Computed values

Within BEEF-vdW on rev-vdW-DF2 geometries, an ordered monolayer of the phosphonic acid C8H19O3P (R-PO(OH)2 → RPO3H* + ½ H2, R = octyl) on bare Cu(100) (5.26 molecules per nm², 2 per cell) (remark: this kind of calculation missed its lab check; such changes were mostly too negative; a proton has passed between the heads, so the equation gives their average form) is found to have a coating-induced work function change of -0.71 eV. An ordered monolayer of the thiol C10H5F17S (R-SH → RS* + H*, R = 1H,1H,2H,2H-perfluorodecyl, H* on a surface anion) on bare (101) surface of anatase TiO2 (Γ = 2.58 molecules nm⁻², 1/cell) was studied in rev-vdW-DF2 (remark: this kind of calculation missed its lab check; such changes were mostly too negative; protons moved, so the layer isn't quite the equation's product), where its change in work function after coating, taken as the vacuum-level step with band bending neglected equals -0.63 eV. Within BEEF-vdW on rev-vdW-DF2 geometries, an ordered monolayer of the phosphonic acid C11H25O3P (R-PO(OH)2 → RPO3H* + ½ H2, R = undecyl) on clean W(110) (Γ = 4.72 molecules nm⁻², 1/cell) (remark: this kind of calculation missed its lab check; such changes were mostly too negative) is found to have a coating-induced work function change of -2.94 eV. Within rev-vdW-DF2, an ordered monolayer of the carboxylic acid C19H38O2 (R-COOH → RCOO* + H*, R = octadecyl, H* on a surface anion) on adsorbate-free monoclinic WO3(001) surface (Γ = 3.69 molecules nm⁻², 2/cell) (remark: this kind of calculation missed its lab check; such changes were mostly too negative; protons moved, so the layer isn't quite the equation's product) is found to have a change in work function after coating, taken as the vacuum-level step with band bending neglected of -1.91 eV. An ordered monolayer of the phosphonic acid C4H11O3P (R-PO(OH)2 → RPO3* + H2, R = butyl) on clean Co(0001) (Γ = 4.76 molecules nm⁻², 1/cell) was studied in rev-vdW-DF2 (remark: this kind of calculation missed its lab check; such changes were mostly too negative), where its coating-induced work function change equals -1.85 eV. An ordered monolayer of the phosphonic acid C4H11O3P (R-PO(OH)2 → RPO3* + H2, R = butyl) on clean Ru(0001) (Γ = 3.97 molecules nm⁻², 1/cell) was studied in rev-vdW-DF2 (remark: this kind of calculation missed its lab check; such changes were mostly too negative), where its coating-induced work function change equals -1.21 eV. An ordered monolayer of the thiol C2H6S (R-SH → RS* + ½ H2, R = ethyl) on clean Au(111) (Γ = 5.49 molecules nm⁻², 2/cell) was studied in optB88-vdW on rev-vdW-DF2 geometries (remark: this kind of calculation missed its lab check; without the metal adatoms that real thiolates bind; such changes were mostly too negative; noisy by about 0.05 eV; without the herringbone reconstruction), where its coating-induced work function change equals -1.46 eV. Within rev-vdW-DF2, an ordered monolayer of the thiol C11H24OS (R-SH → RS* + H*, R = 11-hydroxyundecyl, H* on a surface anion) on bare (0001) surface of α-Al2O3 (Γ = 3.41 molecules nm⁻², 2/cell) (remark: this kind of calculation missed its lab check; such changes were mostly too negative) is found to have a change in work function after coating, taken as the vacuum-level step with band bending neglected of 1.05 eV. Within rev-vdW-DF2, an ordered monolayer of the sulfonic acid C18H38O3S (R-SO3H → RSO3* + H*, R = octadecyl, H* on a surface anion) on adsorbate-free monoclinic HfO2(-111) surface (Γ = 2.29 molecules nm⁻², 1/cell) (remark: this kind of calculation missed its lab check; such changes were mostly too negative) is found to have a change in work function after coating, taken as the vacuum-level step with band bending neglected of -1.31 eV. An ordered monolayer of the alkene C4H8 (Si-H* + R-CH=CH2 → Si-CH2CH2R*, R = ethyl) on H–Si(111) (one H on each surface Si) (Γ = 3.91 molecules nm⁻², 2/cell) was studied in r²SCAN+rVV10 on rev-vdW-DF2 geometries (remark: this kind of calculation missed its lab check; such changes were mostly too negative), where its change in work function after coating, taken as the vacuum-level step with band bending neglected equals -0.73 eV. Within r²SCAN+rVV10 on rev-vdW-DF2 geometries, an ordered monolayer of the alkyne C14H26 (R-C≡CH → RCC* + ½ H2, R = dodecyl) on clean Mo(110) (Γ = 4.77 molecules nm⁻², 1/cell) (remark: this kind of calculation missed its lab check; such changes were mostly too negative) is found to have a coating-induced work function change of -0.88 eV. Within BEEF-vdW on rev-vdW-DF2 geometries, an ordered monolayer of the phosphonic acid C4H11O3P (R-PO(OH)2 → RPO3H* + H*, R = butyl, H* on a surface anion) on clean (111) facet of Cu2O (Γ = 3.23 molecules nm⁻², 1/cell) (remark: this kind of calculation missed its lab check; such changes were mostly too negative; a non-stoichiometric surface may be more stable; includes a rearrangement of the surface) is found to have a change in work function after coating, taken as the vacuum-level step with band bending neglected of -0.77 eV.